Relaxed structures from a DFT study of the reaction O-H* + O-Y(MeCp)2* → (O)2Y(MeCp)* + MeCpH (later ligand exchange; following O-H* + Y(MeCp)3 → O-Y(MeCp)2* + MeCpH; the grafted Y is bonded to one O and one OH of the surface) on hydroxylated bixbyite Y2O3(111), with 3.1 bridging OH per nm²

They can include metastable forms, forms that only their symmetry keeps from distorting, and reference structures, such as a clean host or a free molecule. Many lattices were held, and may come from another functional. Learned potentials proposed many of the starting structures, and made any amorphous part.

A slab (12 C, 25 H, 78 O and 49 Y atoms), relaxed in r2SCAN+rVV10 with the first 49 atoms held:
164
Lattice="14.9658 0 0 -7.4829 12.9608 0 0 0 27.5" pbc="T T F"
H -1.825 3.313 6.002
H 5.525 9.718 6.001
H -3.696 12.884 6
H 0.259 6.599 6.153
H -1.896 9.438 6.152
H 1.63 9.884 6.155
O -1.912 3.443 6.949
O 5.454 9.577 6.948
O -3.539 12.894 6.947
O 0.044 6.606 7.089
O -1.782 9.615 7.089
O 1.737 9.692 7.09
O 3.625 6.319 7.573
O -3.821 6.657 7.573
O 0.195 12.936 7.573
O 10.947 0.073 7.771
O 9.253 3.141 7.771
O 2.074 3.438 7.77
O 5.58 3.372 7.772
O 7.615 6.438 7.772
O 9.425 9.44 7.77
Y -1.958 5.545 8.085
Y 3.656 8.487 8.086
Y -1.699 11.879 8.085
Y 3.739 2.058 8.239
Y 7.326 2.067 8.162
Y 11.31 2.204 8.24
Y 9.509 5.306 8.162
Y 5.612 5.577 8.162
Y 7.398 8.688 8.24
Y 1.765 5.472 8.426
Y -0.001 8.637 8.361
Y -3.624 8.691 8.426
Y 1.857 11.748 8.427
Y 0.221 2.395 8.503
Y -5.519 11.567 8.505
Y 5.295 11.95 8.504
O 1.839 0.818 8.775
O 13.335 1.179 8.775
O 7.274 10.954 8.776
O 5.481 0.798 9.087
O 11.531 4.343 9.086
O -0.263 4.528 9.118
O 5.435 7.81 9.087
O 3.69 10.464 9.118
O -3.429 10.92 9.118
O -1.657 7.545 9.301
O 1.773 7.75 9.302
O -0.12 10.617 9.302
O 7.561 2.317 10.315
O 5.677 5.237 10.319
O 9.164 5.394 10.307
O 11.018 1.919 10.48
O 3.635 2.459 10.497
O 7.79 8.591 10.479
O -4.033 8.605 10.638
O 0.23 2.146 10.732
O 2.052 5.163 10.655
O -5.733 11.68 10.732
O 1.988 12.136 10.653
O 5.499 12.074 10.736
Y 2.093 0.937 11.11
Y 13.093 1.335 11.119
Y 7.258 10.683 11.132
Y 5.609 1.35 11.193
Y 10.993 4.181 11.195
Y 5.872 7.438 11.172
Y -0.012 4.322 11.319
Y -3.734 10.785 11.316
Y 3.734 10.786 11.328
Y 7.476 4.322 11.363
Y 9.122 1.209 11.493
Y 3.958 4.444 11.535
Y 1.862 7.283 11.545
Y 9.355 7.296 11.484
Y -2.096 7.683 11.538
Y 0.223 10.928 11.548
O -0.212 6.5 11.92
O 1.971 9.491 11.948
O -1.747 9.899 11.913
O 4.027 0.012 11.985
O 12.934 3.456 11.994
O 5.505 9.462 12.021
O 7.171 0.056 12.191
O 11.316 6.193 12.174
O 3.972 6.739 12.161
O 5.758 3.25 12.414
O 9.262 3.39 12.392
O 7.394 6.335 12.397
O 1.642 1.088 13.342
O 13.178 0.852 13.358
O 7.615 11.03 13.378
O 0.293 4.117 13.492
O -4.044 10.65 13.516
O 3.763 11.143 13.524
O 9.51 0.819 13.592
O 9.484 7.854 13.582
O 3.388 4.401 13.712
O -1.827 7.798 13.865
O 0.196 10.636 13.865
O 1.694 7.378 13.981
Y -1.735 3.105 14.223
Y -0.228 6.199 14.179
Y 2.185 9.674 14.187
Y 5.662 9.922 14.223
Y -1.98 10.002 14.163
Y -3.86 12.884 14.187
Y 3.827 6.549 14.325
Y -0.009 0.074 14.399
Y -3.736 6.585 14.413
Y 0.072 12.901 14.433
Y 1.896 3.012 14.547
Y 9.346 3.055 14.544
Y 7.687 6.597 14.549
Y 11.306 0.147 14.574
Y 5.461 3.343 14.566
Y 9.18 9.755 14.571
O -2.098 5.173 14.788
O 7.337 2.191 14.933
O 9.411 5.268 14.926
O 5.76 5.529 14.934
O 4.049 8.641 14.897
O -1.953 12.132 14.881
O 3.841 1.96 14.985
O 11.332 2.31 15.061
O 7.29 8.694 15.093
O -0.068 2.09 15.584
O 5.717 11.921 15.599
O -5.668 11.983 15.571
O -3.888 8.745 15.691
O 2.027 11.936 15.699
O 0.998 4.777 16.131
H 5.786 11.731 16.54
H -5.553 12.138 16.514
H 12.025 4.013 16.606
H -3.75 8.75 16.643
H 1.596 5.29 16.688
H 1.962 11.82 16.652
H 2.764 1.152 16.873
H 3.459 3.632 17.445
Y 0.094 3.118 17.517
C 12.515 3.871 17.556
C 2.391 1.704 17.725
H 12.109 1.732 17.996
C 2.771 3.028 18.026
H -1.626 5.894 18.001
H -7.19 12.591 17.986
C 12.555 2.672 18.3
C -1.763 4.86 18.299
C 1.531 1.24 18.755
C -6.574 12.841 18.861
H -5.815 12.055 18.955
C 2.145 3.403 19.237
C 13.255 2.927 19.503
C -1.314 4.288 19.514
C 1.406 2.288 19.695
H -7.219 12.772 19.74
H 2.255 4.348 19.752
H 13.434 2.214 20.299
H -0.074 5.873 20.284
H 0.833 2.238 20.611
C -0.653 5.016 20.641
H 0.021 4.371 21.209
H -1.399 5.402 21.345

A slab (12 C, 25 H, 78 O and 49 Y atoms), relaxed in r2SCAN+rVV10 with the first 49 atoms held:
164
Lattice="14.9658 0 0 -7.4829 12.9608 0 0 0 27.5" pbc="T T F"
H -1.825 3.313 6.002
H 5.525 9.718 6.001
H -3.696 12.884 6
H 0.259 6.599 6.153
H -1.896 9.438 6.152
H 1.63 9.884 6.155
O -1.912 3.443 6.949
O 5.454 9.577 6.948
O -3.539 12.894 6.947
O 0.044 6.606 7.089
O -1.782 9.615 7.089
O 1.737 9.692 7.09
O 3.625 6.319 7.573
O -3.821 6.657 7.573
O 0.195 12.936 7.573
O 10.947 0.073 7.771
O 9.253 3.141 7.771
O 2.074 3.438 7.77
O 5.58 3.372 7.772
O 7.615 6.438 7.772
O 9.425 9.44 7.77
Y -1.958 5.545 8.085
Y 3.656 8.487 8.086
Y -1.699 11.879 8.085
Y 3.739 2.058 8.239
Y 7.326 2.067 8.162
Y 11.31 2.204 8.24
Y 9.509 5.306 8.162
Y 5.612 5.577 8.162
Y 7.398 8.688 8.24
Y 1.765 5.472 8.426
Y -0.001 8.637 8.361
Y -3.624 8.691 8.426
Y 1.857 11.748 8.427
Y 0.221 2.395 8.503
Y -5.519 11.567 8.505
Y 5.295 11.95 8.504
O 1.839 0.818 8.775
O 13.335 1.179 8.775
O 7.274 10.954 8.776
O 5.481 0.798 9.087
O 11.531 4.343 9.086
O -0.263 4.528 9.118
O 5.435 7.81 9.087
O 3.69 10.464 9.118
O -3.429 10.92 9.118
O -1.657 7.545 9.301
O 1.773 7.75 9.302
O -0.12 10.617 9.302
O 7.561 2.317 10.315
O 5.677 5.237 10.319
O 9.164 5.394 10.307
O 11.018 1.918 10.48
O 3.635 2.459 10.497
O 7.79 8.592 10.479
O -4.033 8.605 10.638
O 0.23 2.146 10.732
O 2.053 5.163 10.655
O -5.732 11.68 10.732
O 1.988 12.136 10.653
O 5.499 12.074 10.736
Y 2.093 0.937 11.11
Y 13.093 1.335 11.118
Y 7.258 10.684 11.132
Y 5.609 1.35 11.193
Y 10.993 4.181 11.195
Y 5.872 7.438 11.172
Y -0.012 4.323 11.318
Y -3.734 10.785 11.317
Y 3.734 10.786 11.328
Y 7.476 4.322 11.363
Y 9.122 1.209 11.493
Y 3.958 4.445 11.535
Y 1.862 7.284 11.545
Y 9.355 7.297 11.484
Y -2.096 7.683 11.538
Y 0.223 10.928 11.548
O -0.212 6.5 11.919
O 1.971 9.491 11.948
O -1.747 9.899 11.913
O 4.027 0.012 11.986
O 12.934 3.456 11.993
O 5.505 9.462 12.021
O 7.171 0.055 12.191
O 11.316 6.193 12.174
O 3.972 6.739 12.162
O 5.757 3.25 12.414
O 9.261 3.39 12.392
O 7.394 6.335 12.397
O 1.642 1.088 13.343
O 13.178 0.852 13.358
O 7.616 11.031 13.379
O 0.293 4.116 13.49
O -4.044 10.65 13.516
O 3.763 11.143 13.525
O 9.509 0.819 13.592
O 9.484 7.854 13.582
O 3.388 4.402 13.713
O -1.827 7.798 13.865
O 0.196 10.636 13.865
O 1.694 7.379 13.981
Y -1.736 3.105 14.22
Y -0.227 6.198 14.18
Y 2.185 9.674 14.187
Y 5.662 9.922 14.223
Y -1.98 10.002 14.163
Y -3.86 12.884 14.187
Y 3.827 6.549 14.325
Y -0.009 0.074 14.4
Y -3.735 6.585 14.413
Y 0.072 12.901 14.433
Y 1.895 3.011 14.545
Y 9.345 3.055 14.544
Y 7.687 6.597 14.549
Y 11.305 0.147 14.575
Y 5.461 3.343 14.566
Y 9.18 9.755 14.572
O -2.099 5.172 14.787
O 7.336 2.191 14.933
O 9.411 5.268 14.926
O 5.76 5.529 14.934
O 4.049 8.641 14.897
O -1.954 12.132 14.882
O 3.84 1.96 14.985
O 11.332 2.31 15.061
O 7.29 8.694 15.093
O -0.068 2.094 15.583
O 5.717 11.921 15.6
O -5.669 11.984 15.573
O -3.888 8.745 15.691
O 2.027 11.936 15.699
O 0.99 4.793 16.123
H 5.785 11.731 16.541
H -5.552 12.138 16.516
H 12.015 4.014 16.602
H -3.75 8.75 16.643
H 1.586 5.307 16.68
H 1.962 11.82 16.652
H 2.753 1.161 16.875
H 3.459 3.643 17.429
Y 0.089 3.134 17.511
C 12.507 3.876 17.552
C 2.385 1.72 17.723
H 12.11 1.737 17.998
C 2.77 3.044 18.015
H -1.64 5.903 17.991
H -7.194 12.615 17.989
C 12.552 2.68 18.298
C -1.773 4.869 18.291
C 1.522 1.268 18.757
C -6.591 12.874 18.871
H -5.837 12.086 18.988
C 2.146 3.43 19.224
C 13.253 2.94 19.501
C -1.32 4.302 19.507
C 1.403 2.322 19.691
H 2.259 4.379 19.732
H -7.251 12.819 19.74
H 13.434 2.23 20.298
H -0.094 5.9 20.27
H 0.831 2.28 20.607
C -0.657 5.035 20.63
H 0.031 4.397 21.19
H -1.4 5.409 21.344

A slab (12 C, 25 H, 78 O and 49 Y atoms), relaxed in r2SCAN+rVV10 with the first 49 atoms held:
164
Lattice="14.9658 0 0 -7.4829 12.9608 0 0 0 27.5" pbc="T T F"
H -1.825 3.313 6.002
H 5.525 9.718 6.001
H -3.696 12.884 6
H 0.259 6.599 6.153
H -1.896 9.438 6.152
H 1.63 9.884 6.155
O -1.912 3.443 6.949
O 5.454 9.577 6.948
O -3.539 12.894 6.947
O 0.044 6.606 7.089
O -1.782 9.615 7.089
O 1.737 9.692 7.09
O 3.625 6.319 7.573
O -3.821 6.657 7.573
O 0.195 12.936 7.573
O 10.947 0.073 7.771
O 9.253 3.141 7.771
O 2.074 3.438 7.77
O 5.58 3.372 7.772
O 7.615 6.438 7.772
O 9.425 9.44 7.77
Y -1.958 5.545 8.085
Y 3.656 8.487 8.086
Y -1.699 11.879 8.085
Y 3.739 2.058 8.239
Y 7.326 2.067 8.162
Y 11.31 2.204 8.24
Y 9.509 5.306 8.162
Y 5.612 5.577 8.162
Y 7.398 8.688 8.24
Y 1.765 5.472 8.426
Y -0.001 8.637 8.361
Y -3.624 8.691 8.426
Y 1.857 11.748 8.427
Y 0.221 2.395 8.503
Y -5.519 11.567 8.505
Y 5.295 11.95 8.504
O 1.839 0.818 8.775
O 13.335 1.179 8.775
O 7.274 10.954 8.776
O 5.481 0.798 9.087
O 11.531 4.343 9.086
O -0.263 4.528 9.118
O 5.435 7.81 9.087
O 3.69 10.464 9.118
O -3.429 10.92 9.118
O -1.657 7.545 9.301
O 1.773 7.75 9.302
O -0.12 10.617 9.302
O 7.582 2.327 10.314
O 5.719 5.239 10.311
O 9.169 5.42 10.325
O 11.028 1.933 10.483
O 3.644 2.437 10.477
O 7.784 8.567 10.478
O 2.038 5.143 10.638
O 1.994 12.156 10.644
O 0.221 2.141 10.736
O -4.048 8.602 10.66
O -5.726 11.681 10.731
O 5.51 12.087 10.738
Y 2.098 0.94 11.126
Y 13.093 1.337 11.134
Y 7.269 10.658 11.097
Y 5.629 1.343 11.189
Y 10.993 4.197 11.196
Y 5.825 7.417 11.188
Y 0.001 4.308 11.327
Y -3.734 10.79 11.327
Y 3.735 10.819 11.317
Y 7.487 4.326 11.386
Y 9.141 1.221 11.504
Y 3.974 4.427 11.475
Y 1.866 7.276 11.52
Y 9.324 7.308 11.532
Y -2.106 7.682 11.543
Y 0.229 10.94 11.541
O -0.234 6.471 11.907
O 1.985 9.512 11.898
O 5.489 9.478 11.95
O -1.739 9.901 11.913
O 4.04 0.014 11.993
O 12.922 3.467 12.025
O 7.203 0.066 12.197
O 11.282 6.208 12.224
O 3.929 6.675 12.151
O 5.792 3.229 12.401
O 9.286 3.401 12.415
O 7.362 6.349 12.458
O 1.638 1.095 13.347
O 7.674 10.897 13.33
O 13.169 0.842 13.392
O 0.265 4.106 13.537
O -4.025 10.642 13.541
O 9.583 0.825 13.599
O 3.436 4.26 13.571
O 3.788 11.137 13.564
O 9.372 7.868 13.672
O 1.628 7.443 13.847
O -1.832 7.789 13.847
O 0.229 10.633 13.86
Y 2.19 9.602 14.113
Y 5.627 9.922 14.139
Y -1.757 3.13 14.237
Y -0.213 6.216 14.157
Y -1.948 10.007 14.163
Y -3.836 12.927 14.203
Y 3.64 6.387 14.386
Y -3.736 6.58 14.445
Y 0.108 12.905 14.448
Y 7.45 12.881 14.365
Y 11.326 0.137 14.649
Y 1.943 3.044 14.565
Y 9.365 3.053 14.568
Y 5.461 3.332 14.555
Y 7.625 6.607 14.623
Y 9.238 9.781 14.63
O 4.086 8.507 14.661
O 7.362 2.196 14.919
O -2.091 5.185 14.877
O -1.922 12.14 14.87
O 9.336 5.287 14.957
O 5.708 5.51 14.963
O 3.832 1.974 15.098
O 11.359 2.309 15.144
O 7.243 8.83 15.504
O -5.606 12.073 15.472
O -0.049 2.009 15.574
O 1.863 5.203 15.68
O -3.806 8.706 15.674
O 6.076 11.604 15.692
O 1.985 12.103 15.749
H 3.529 10.307 16.45
H -5.582 12.219 16.42
H -0.27 1.998 16.51
H 1.8 5.337 16.631
H -3.671 8.695 16.627
H 1.934 11.887 16.685
H 4.397 7.811 16.954
H -4.887 10.366 17.043
Y 6.633 10.093 17.295
C 3.98 9.954 17.366
C 4.437 8.645 17.638
C -5.647 10.285 17.807
H 4.276 12.818 17.753
H 9.294 8.094 18.236
H -6.148 12.428 18.275
C 8.969 9.097 18.493
C 4.281 10.78 18.479
C -6.261 11.369 18.484
C 3.97 12.235 18.631
H 2.899 12.417 18.782
C 5.024 8.652 18.921
H 5.452 7.796 19.423
C 4.916 9.963 19.438
H 4.488 12.658 19.496
C 8.168 9.434 19.602
C 7.99 10.84 19.58
H 7.666 7.472 20.326
H 7.437 11.417 20.309
H 5.258 10.3 20.407
C 7.746 8.5 20.689
H 6.789 8.779 21.133
H 8.489 8.502 21.494

A slab (12 C, 25 H, 78 O and 49 Y atoms), relaxed in r2SCAN+rVV10 with the first 49 atoms held:
164
Lattice="14.9658 0 0 -7.4829 12.9608 0 0 0 27.5" pbc="T T F"
H -1.825 3.313 6.002
H 5.525 9.718 6.001
H -3.696 12.884 6
H 0.259 6.599 6.153
H -1.896 9.438 6.152
H 1.63 9.884 6.155
O -1.912 3.443 6.949
O 5.454 9.578 6.948
O -3.539 12.894 6.947
O 0.044 6.606 7.089
O -1.782 9.615 7.089
O 1.737 9.692 7.09
O 3.625 6.319 7.573
O -3.821 6.657 7.573
O 0.195 12.936 7.573
O 10.947 0.073 7.771
O 9.253 3.142 7.771
O 2.074 3.438 7.77
O 5.58 3.372 7.772
O 7.615 6.438 7.772
O 9.425 9.44 7.77
Y -1.958 5.546 8.085
Y 3.656 8.487 8.086
Y -1.699 11.879 8.085
Y 3.739 2.058 8.239
Y 7.326 2.067 8.162
Y 11.31 2.204 8.24
Y 9.509 5.306 8.162
Y 5.612 5.577 8.162
Y 7.398 8.688 8.24
Y 1.765 5.472 8.426
Y -0.001 8.637 8.362
Y -3.624 8.691 8.426
Y 1.857 11.748 8.427
Y 0.221 2.395 8.503
Y -5.519 11.567 8.505
Y 5.295 11.95 8.504
O 1.839 0.818 8.775
O 13.334 1.179 8.775
O 7.274 10.954 8.776
O 5.481 0.798 9.087
O 11.531 4.343 9.086
O -0.264 4.528 9.118
O 5.435 7.81 9.087
O 3.69 10.464 9.118
O -3.429 10.92 9.118
O -1.657 7.545 9.301
O 1.773 7.75 9.302
O -0.12 10.617 9.302
O 7.566 2.312 10.314
O 5.676 5.233 10.319
O 9.162 5.385 10.306
O 11.028 1.922 10.487
O 3.636 2.456 10.497
O 7.781 8.588 10.478
O -4.05 8.608 10.629
O 0.237 2.152 10.74
O 2.052 5.162 10.66
O -5.737 11.68 10.73
O 1.989 12.138 10.652
O 5.499 12.078 10.737
Y 2.097 0.932 11.113
Y 13.098 1.339 11.132
Y 7.253 10.681 11.131
Y 5.613 1.344 11.193
Y 11.004 4.182 11.2
Y 5.862 7.433 11.174
Y 0.006 4.313 11.338
Y -3.738 10.791 11.312
Y 3.734 10.791 11.33
Y 7.477 4.315 11.364
Y 9.129 1.211 11.496
Y 3.962 4.436 11.538
Y 1.873 7.287 11.534
Y 9.341 7.289 11.477
Y -2.132 7.702 11.509
Y 0.225 10.928 11.546
O -0.229 6.518 11.878
O 1.976 9.488 11.949
O -1.749 9.911 11.895
O 4.03 0.01 11.983
O 12.957 3.466 12.017
O 5.495 9.46 12.014
O 7.18 0.056 12.194
O 11.303 6.196 12.163
O 3.964 6.73 12.174
O 5.763 3.239 12.416
O 9.269 3.39 12.394
O 7.383 6.328 12.393
O 1.646 1.059 13.344
O 13.177 0.857 13.367
O 7.601 11.018 13.37
O -4.042 10.637 13.502
O 3.762 11.146 13.527
O 9.522 0.826 13.598
O 0.32 4.194 13.572
O 9.463 7.841 13.57
O 3.402 4.369 13.705
O -1.881 7.823 13.817
O 0.194 10.629 13.858
O 1.665 7.367 13.988
Y -0.302 6.293 14.073
Y 2.187 9.678 14.191
Y 5.655 9.911 14.219
Y -1.987 10.016 14.151
Y -3.863 12.872 14.188
Y -1.717 3.126 14.271
Y 3.803 6.523 14.343
Y -0.01 0.062 14.407
Y -3.771 6.585 14.413
Y 0.078 12.899 14.433
Y 9.352 3.053 14.548
Y 7.666 6.591 14.547
Y 11.317 0.153 14.582
Y 1.923 2.974 14.577
Y 5.456 3.329 14.571
Y 9.171 9.745 14.557
O -2.111 5.203 14.768
O 7.344 2.187 14.938
O 9.391 5.265 14.926
O 5.745 5.517 14.941
O 4.039 8.623 14.88
O -1.947 12.131 14.874
O 3.854 1.927 15.03
O 11.341 2.319 15.1
O 7.281 8.686 15.089
O -5.644 11.938 15.522
O -0.095 2.06 15.584
O 5.712 11.902 15.599
O -3.904 8.729 15.679
O 2.028 11.921 15.691
H 5.778 11.718 16.541
H -5.474 12.066 16.462
H -3.77 8.732 16.632
H 1.96 11.802 16.643
O 1.782 3.952 16.661
H 12.145 3.768 16.834
H -0.959 5.698 16.932
H 2.748 0.856 17.171
H 2.594 4.079 17.16
H -7.089 12.424 17.517
Y 0.172 2.729 17.673
C -2.164 3.989 17.666
C -1.189 5.008 17.732
C 2.06 0.894 18.009
C 0.831 0.203 18.178
C 12.807 3.318 18.918
C -0.591 4.967 19.014
C 2.215 1.748 19.122
H 12.139 2.514 19.204
H 5.774 12.668 19.206
H 3.055 2.409 19.299
C 0.233 0.623 19.39
H 0.18 5.634 19.383
C -1.216 3.946 19.767
C 13.949 0.05 19.982
C 1.098 1.58 19.969
H 13.415 0.777 20.596
H 6.692 12.148 20.619
H 0.942 2.079 20.915
C -1.054 3.732 21.238
H -1.203 2.691 21.532
H -0.067 4.045 21.587
H -1.793 4.328 21.787

A slab (12 C, 25 H, 78 O and 49 Y atoms), relaxed in r2SCAN+rVV10 with the first 49 atoms held:
164
Lattice="14.9658 0 0 -7.4829 12.9608 0 0 0 27.5" pbc="T T F"
H -1.825 3.313 6.002
H 5.525 9.718 6.001
H -3.696 12.884 6
H 0.259 6.599 6.153
H -1.896 9.438 6.152
H 1.63 9.884 6.155
O -1.912 3.443 6.949
O 5.454 9.578 6.948
O -3.539 12.894 6.947
O 0.044 6.606 7.089
O -1.782 9.615 7.089
O 1.737 9.692 7.09
O 3.625 6.319 7.573
O -3.821 6.657 7.573
O 0.195 12.936 7.573
O 10.947 0.073 7.771
O 9.253 3.142 7.771
O 2.074 3.438 7.77
O 5.58 3.372 7.772
O 7.615 6.438 7.772
O 9.425 9.44 7.77
Y -1.958 5.546 8.085
Y 3.656 8.487 8.086
Y -1.699 11.879 8.085
Y 3.739 2.058 8.239
Y 7.326 2.067 8.162
Y 11.31 2.204 8.24
Y 9.509 5.306 8.162
Y 5.612 5.577 8.162
Y 7.398 8.688 8.24
Y 1.765 5.472 8.426
Y -0.001 8.637 8.362
Y -3.624 8.691 8.426
Y 1.857 11.748 8.427
Y 0.221 2.395 8.503
Y -5.519 11.567 8.505
Y 5.295 11.95 8.504
O 1.839 0.818 8.775
O 13.334 1.179 8.775
O 7.274 10.954 8.776
O 5.481 0.798 9.087
O 11.531 4.343 9.086
O -0.264 4.528 9.118
O 5.435 7.81 9.087
O 3.69 10.464 9.118
O -3.429 10.92 9.118
O -1.657 7.545 9.301
O 1.773 7.75 9.302
O -0.12 10.617 9.302
O 7.568 2.31 10.315
O 5.679 5.233 10.317
O 9.161 5.383 10.305
O 11.029 1.922 10.488
O 3.638 2.454 10.496
O 7.779 8.588 10.476
O -4.05 8.609 10.629
O 0.238 2.153 10.741
O 2.05 5.161 10.661
O -5.736 11.679 10.73
O 1.99 12.139 10.654
O 5.498 12.077 10.738
Y 2.098 0.932 11.108
Y 13.099 1.338 11.131
Y 7.252 10.679 11.13
Y 5.615 1.344 11.192
Y 11.006 4.182 11.2
Y 5.86 7.433 11.174
Y 0.003 4.317 11.343
Y -3.738 10.789 11.312
Y 3.734 10.79 11.331
Y 7.479 4.314 11.365
Y 9.132 1.211 11.498
Y 3.964 4.436 11.533
Y 1.868 7.285 11.539
Y 9.338 7.29 11.47
Y -2.128 7.701 11.509
Y 0.226 10.929 11.546
O -0.232 6.518 11.885
O 1.974 9.489 11.949
O -1.747 9.911 11.896
O 4.033 0.007 11.981
O 12.957 3.461 12.017
O 5.495 9.458 12.015
O 7.182 0.057 12.197
O 11.298 6.201 12.153
O 3.963 6.729 12.172
O 5.766 3.239 12.415
O 9.273 3.392 12.398
O 7.38 6.327 12.393
O 1.649 1.053 13.333
O 13.176 0.855 13.366
O 7.603 11.009 13.366
O -4.04 10.637 13.506
O 3.762 11.142 13.531
O 9.525 0.829 13.602
O 0.315 4.194 13.579
O 9.454 7.844 13.561
O 3.406 4.367 13.696
O -1.886 7.825 13.822
O 0.196 10.63 13.861
O 1.666 7.366 13.98
Y -0.31 6.296 14.095
Y 2.186 9.674 14.19
Y 5.654 9.907 14.221
Y -1.983 10.018 14.152
Y -3.862 12.868 14.184
Y -1.714 3.113 14.271
Y 3.799 6.52 14.341
Y -0.006 0.052 14.397
Y -3.785 6.59 14.394
Y 0.08 12.901 14.435
Y 7.661 6.591 14.547
Y 11.318 0.15 14.587
Y 1.927 2.97 14.554
Y 9.36 3.054 14.554
Y 5.459 3.33 14.567
Y 9.17 9.744 14.558
O -2.135 5.196 14.727
O 7.348 2.19 14.938
O 9.387 5.27 14.929
O 5.741 5.517 14.945
O 4.039 8.619 14.882
O -1.947 12.133 14.876
O 3.856 1.926 15.023
O 11.349 2.315 15.109
O 7.282 8.686 15.098
O -5.653 11.936 15.524
O -0.07 2.035 15.579
O 5.719 11.899 15.597
O -3.913 8.717 15.683
O 2.026 11.927 15.695
H 5.794 11.718 16.539
H -5.476 12.074 16.46
O 1.781 3.99 16.626
H -3.788 8.719 16.637
H 1.957 11.808 16.648
H 12.436 4.29 16.658
H 0.456 6.032 16.722
H -1.209 6.731 16.702
H 2.833 0.86 17.043
H 2.604 4.09 17.114
C -0.433 6.278 17.331
C -1.973 4.182 17.579
Y 0.26 2.675 17.663
H -6.932 12.424 17.73
C 2.233 0.941 17.942
C -0.966 5.067 18.034
H -0.102 7.036 18.047
C 1.05 0.243 18.295
H 12.045 2.405 18.526
C 12.78 3.2 18.577
C 2.495 1.873 18.973
H 3.348 2.541 19.015
C -0.554 4.615 19.315
C 0.6 0.75 19.538
C -1.324 3.478 19.656
H 0.194 5.089 19.941
C 1.502 1.75 19.971
H 14.694 0.41 20.084
H -1.263 2.922 20.58
H 1.878 3.468 21.217
C 1.5 2.445 21.293
H 0.503 2.486 21.734
H 2.144 1.915 22.004

A slab (12 C, 25 H, 78 O and 49 Y atoms), relaxed in r2SCAN+rVV10 with the first 49 atoms held:
164
Lattice="14.9658 0 0 -7.4829 12.9608 0 0 0 27.5" pbc="T T F"
H -1.825 3.313 6.002
H 5.525 9.718 6.001
H -3.696 12.884 6
H 0.259 6.599 6.153
H -1.896 9.438 6.152
H 1.63 9.884 6.155
O -1.912 3.443 6.949
O 5.454 9.578 6.948
O -3.539 12.894 6.947
O 0.044 6.606 7.089
O -1.782 9.615 7.089
O 1.737 9.692 7.09
O 3.625 6.319 7.573
O -3.821 6.657 7.573
O 0.195 12.936 7.573
O 10.947 0.073 7.771
O 9.253 3.142 7.771
O 2.074 3.438 7.77
O 5.58 3.372 7.772
O 7.615 6.438 7.772
O 9.425 9.44 7.77
Y -1.958 5.546 8.085
Y 3.656 8.487 8.086
Y -1.699 11.879 8.085
Y 3.739 2.058 8.239
Y 7.326 2.067 8.162
Y 11.31 2.204 8.24
Y 9.509 5.306 8.162
Y 5.612 5.577 8.162
Y 7.398 8.688 8.24
Y 1.765 5.472 8.426
Y -0.001 8.637 8.362
Y -3.624 8.691 8.426
Y 1.857 11.748 8.427
Y 0.221 2.395 8.503
Y -5.519 11.567 8.505
Y 5.295 11.95 8.504
O 1.839 0.818 8.775
O 13.334 1.179 8.775
O 7.274 10.954 8.776
O 5.481 0.798 9.087
O 11.531 4.343 9.086
O -0.264 4.528 9.118
O 5.435 7.81 9.087
O 3.69 10.464 9.118
O -3.429 10.92 9.118
O -1.657 7.545 9.301
O 1.773 7.75 9.302
O -0.12 10.617 9.302
O 7.573 2.31 10.312
O 5.692 5.241 10.314
O 9.168 5.391 10.306
O 11.024 1.921 10.483
O 3.64 2.453 10.491
O 7.782 8.588 10.479
O -4.044 8.607 10.634
O 0.234 2.153 10.737
O 2.049 5.163 10.656
O -5.735 11.677 10.731
O 1.988 12.138 10.654
O 5.498 12.077 10.738
Y 2.098 0.933 11.111
Y 13.096 1.338 11.124
Y 7.254 10.678 11.131
Y 5.616 1.343 11.191
Y 11.001 4.181 11.198
Y 5.858 7.433 11.18
Y -0.007 4.321 11.33
Y -3.74 10.789 11.317
Y 3.733 10.789 11.332
Y 7.485 4.317 11.36
Y 9.13 1.209 11.499
Y 3.971 4.444 11.511
Y 1.871 7.282 11.545
Y 9.342 7.294 11.478
Y -2.119 7.697 11.52
Y 0.224 10.928 11.549
O -0.229 6.514 11.901
O 1.971 9.489 11.948
O -1.751 9.908 11.909
O 4.036 0.007 11.984
O 12.942 3.457 12.016
O 5.497 9.462 12.015
O 7.181 0.056 12.2
O 11.306 6.196 12.167
O 3.963 6.734 12.185
O 5.781 3.238 12.401
O 9.273 3.391 12.4
O 7.387 6.329 12.396
O 1.651 1.036 13.328
O 13.172 0.858 13.362
O 7.611 11 13.374
O 0.284 4.173 13.534
O -4.05 10.65 13.521
O 3.759 11.137 13.532
O 9.524 0.827 13.603
O 3.443 4.369 13.648
O 9.466 7.85 13.575
O -1.87 7.813 13.842
O 0.193 10.632 13.866
O 1.663 7.37 13.976
Y -0.285 6.264 14.122
Y 2.183 9.662 14.186
Y 5.65 9.898 14.222
Y -1.986 10.015 14.16
Y -3.872 12.887 14.186
Y -1.719 3.106 14.255
Y -0.005 0.06 14.381
Y 3.775 6.494 14.373
Y -3.769 6.582 14.402
Y 0.076 12.9 14.438
Y 1.939 3.045 14.535
Y 5.465 3.337 14.547
Y 7.663 6.589 14.55
Y 11.316 0.146 14.586
Y 9.361 3.051 14.555
Y 9.168 9.745 14.569
O -2.119 5.181 14.786
O 9.393 5.267 14.933
O 5.748 5.516 14.95
O 4.036 8.608 14.883
O -1.954 12.133 14.898
O 3.866 1.937 15.019
O 7.35 2.189 14.952
O 11.35 2.312 15.113
O 7.284 8.684 15.109
O -0.055 2.003 15.602
O 5.713 11.893 15.589
O -5.678 11.967 15.586
O -3.906 8.725 15.696
O 2.022 11.94 15.706
O 1.671 4.203 16.38
H 5.795 11.709 16.529
H -5.589 12.132 16.529
H -3.765 8.723 16.648
H 1.957 11.813 16.657
H 12.404 4.301 16.801
H -1.421 6.723 16.806
H 0.316 6.403 17.097
H 3.756 3.127 17.225
H 3.365 0.506 17.372
Y 0.408 3.048 17.451
C -0.68 6.451 17.566
C -1.979 4.189 17.706
C 3.062 1.274 18.072
C 3.771 2.582 18.176
C -1.052 5.144 18.203
H -0.644 7.26 18.303
H 4.831 2.427 18.432
H 12.286 2.24 18.516
C 12.925 3.109 18.618
H 3.158 5.377 18.827
C 2.09 1.224 19.017
H 1.439 0.381 19.23
C 3.049 3.308 19.266
C -0.535 4.634 19.417
C -1.147 3.38 19.675
C 3.368 4.7 19.663
C 2.085 2.488 19.763
H 4.43 4.811 19.905
H 0.188 5.134 20.051
H -0.988 2.759 20.549
H 2.78 5.019 20.525
H 1.423 2.718 20.587
